| crystal | method | crystal density [g/cm3] | ΔE vs. competing phases [meV per atom] | E$_{coh}$ per atom [eV per atom] | experimental value |
|---|---|---|---|---|---|
| spinel cadmium dichromium tetraoxide | r²SCAN | 5.84 | -32 | 4.90 | density = 5790 kg/m³ |